DFT results

r2SCAN+rVV10 predicts that Nb16.3La11.4Hf4.9O67.5 glass (remark: a learned potential made the glass; this method failed its lab check; its conductivities tend to be low) has a thermal conductivity at 100 K from Allen-Feldman theory of 0.382 W m-1 K-1, a thermal conductivity at 150 K from Allen-Feldman theory of 0.515 W m-1 K-1, a thermal conductivity at 200 K from Allen-Feldman theory of 0.611 W m-1 K-1, a thermal conductivity at 250 K from Allen-Feldman theory of 0.681 W m-1 K-1, a thermal conductivity at 400 K from Allen-Feldman theory of 0.794 W m-1 K-1 and a thermal conductivity at 500 K from Allen-Feldman theory of 0.830 W m-1 K-1.
r2SCAN+rVV10 gives amorphous Hf59La24Al17 oxide (remark: a learned potential made the glass; this method failed its lab check; its conductivities tend to be low) a thermal conductivity at 100 K from Allen-Feldman theory of 0.393 W m-1 K-1, a thermal conductivity at 150 K from Allen-Feldman theory of 0.538 W m-1 K-1, a thermal conductivity at 200 K from Allen-Feldman theory of 0.647 W m-1 K-1, a thermal conductivity at 250 K from Allen-Feldman theory of 0.726 W m-1 K-1, a thermal conductivity at 400 K from Allen-Feldman theory of 0.853 W m-1 K-1 and a thermal conductivity at 500 K from Allen-Feldman theory of 0.892 W m-1 K-1.
r2SCAN+rVV10 predicts that PSeS glass (atomic ratio P:Se:S = 11:62:27) (remark: a learned potential made the glass; this method failed its lab check; its conductivities tend to be low) has a thermal conductivity at 100 K from Allen-Feldman theory of 0.117 W m-1 K-1, a thermal conductivity at 150 K from Allen-Feldman theory of 0.122 W m-1 K-1, a thermal conductivity at 200 K from Allen-Feldman theory of 0.124 W m-1 K-1, a thermal conductivity at 250 K from Allen-Feldman theory of 0.126 W m-1 K-1, a thermal conductivity at 400 K from Allen-Feldman theory of 0.127 W m-1 K-1 and a thermal conductivity at 500 K from Allen-Feldman theory of 0.127 W m-1 K-1.
r2SCAN+rVV10 gives Si20.5B8.6Al6.8O64.1 glass (remark: a learned potential made the glass; the cells have voids; this method failed its lab check; its conductivities tend to be low) a thermal conductivity at 600 K from Allen-Feldman theory of 1.03 W m-1 K-1.
r2SCAN+rVV10 gives Si–Al–Ca–O–N glass (25.8 at.% Si, 9.9 at.% Al, 7.3 at.% Ca, 23.4 at.% O and 33.6 at.% N) (remark: a learned potential made the glass; this method failed its lab check; its conductivities tend to be low) a thermal conductivity at 100 K from Allen-Feldman theory of 0.454 W m-1 K-1, a thermal conductivity at 150 K from Allen-Feldman theory of 0.697 W m-1 K-1, a thermal conductivity at 200 K from Allen-Feldman theory of 0.878 W m-1 K-1, a thermal conductivity at 250 K from Allen-Feldman theory of 1.01 W m-1 K-1, a thermal conductivity at 400 K from Allen-Feldman theory of 1.24 W m-1 K-1 and a thermal conductivity at 500 K from Allen-Feldman theory of 1.32 W m-1 K-1.
r2SCAN+rVV10 predicts that Si27Zr6.3O66.7 glass (remark: a learned potential made the glass; this method failed its lab check; its conductivities tend to be low) has a thermal conductivity at 600 K from Allen-Feldman theory of 0.960 W m-1 K-1.
r2SCAN+rVV10 predicts that GeSiSbSe glass (atomic ratio Ge:Si:Sb:Se = 20:16:7:57) (remark: a learned potential made the glass; this method failed its lab check; its conductivities tend to be low) has a thermal conductivity at 100 K from Allen-Feldman theory of 0.142 W m-1 K-1, a thermal conductivity at 150 K from Allen-Feldman theory of 0.151 W m-1 K-1, a thermal conductivity at 200 K from Allen-Feldman theory of 0.156 W m-1 K-1, a thermal conductivity at 250 K from Allen-Feldman theory of 0.159 W m-1 K-1, a thermal conductivity at 400 K from Allen-Feldman theory of 0.162 W m-1 K-1 and a thermal conductivity at 500 K from Allen-Feldman theory of 0.162 W m-1 K-1.
r2SCAN+rVV10 gives amorphous Ga18As6Te76 (remark: a learned potential made the glass; this method failed its lab check; its conductivities tend to be low) a thermal conductivity at 100 K from Allen-Feldman theory of 0.122 W m-1 K-1, a thermal conductivity at 150 K from Allen-Feldman theory of 0.126 W m-1 K-1, a thermal conductivity at 200 K from Allen-Feldman theory of 0.128 W m-1 K-1, a thermal conductivity at 250 K from Allen-Feldman theory of 0.128 W m-1 K-1, a thermal conductivity at 400 K from Allen-Feldman theory of 0.129 W m-1 K-1 and a thermal conductivity at 500 K from Allen-Feldman theory of 0.129 W m-1 K-1.
r2SCAN+rVV10 predicts that In14.8Sn8.5Zn8.5W5.2O63.1 glass (remark: a learned potential made the glass; this method failed its lab check; its conductivities tend to be low) has a thermal conductivity at 100 K from Allen-Feldman theory of 0.396 W m-1 K-1, a thermal conductivity at 150 K from Allen-Feldman theory of 0.514 W m-1 K-1, a thermal conductivity at 200 K from Allen-Feldman theory of 0.595 W m-1 K-1, a thermal conductivity at 250 K from Allen-Feldman theory of 0.651 W m-1 K-1, a thermal conductivity at 400 K from Allen-Feldman theory of 0.739 W m-1 K-1 and a thermal conductivity at 500 K from Allen-Feldman theory of 0.765 W m-1 K-1.
r2SCAN+rVV10 predicts that SiNO glass (atomic ratio Si:N:O = 47:43:10, 2.589 g/cc) (remark: a learned potential made the glass; this method failed its lab check; its conductivities tend to be low) has a thermal conductivity at 600 K from Allen-Feldman theory of 1.31 W m-1 K-1.
r2SCAN+rVV10 gives amorphous Ta73Ti27 oxide (remark: a learned potential made the glass; this method failed its lab check; its conductivities tend to be low) a thermal conductivity at 100 K from Allen-Feldman theory of 0.383 W m-1 K-1, a thermal conductivity at 150 K from Allen-Feldman theory of 0.526 W m-1 K-1, a thermal conductivity at 200 K from Allen-Feldman theory of 0.629 W m-1 K-1, a thermal conductivity at 250 K from Allen-Feldman theory of 0.705 W m-1 K-1, a thermal conductivity at 400 K from Allen-Feldman theory of 0.838 W m-1 K-1 and a thermal conductivity at 500 K from Allen-Feldman theory of 0.882 W m-1 K-1.
r2SCAN+rVV10 predicts that GaGeSe glass (atomic ratio Ga:Ge:Se = 28:28:44) (remark: a learned potential made the glass; this method failed its lab check; its conductivities tend to be low) has a thermal conductivity at 100 K from Allen-Feldman theory of 0.214 W m-1 K-1, a thermal conductivity at 150 K from Allen-Feldman theory of 0.236 W m-1 K-1, a thermal conductivity at 200 K from Allen-Feldman theory of 0.245 W m-1 K-1, a thermal conductivity at 250 K from Allen-Feldman theory of 0.250 W m-1 K-1, a thermal conductivity at 400 K from Allen-Feldman theory of 0.255 W m-1 K-1 and a thermal conductivity at 500 K from Allen-Feldman theory of 0.257 W m-1 K-1.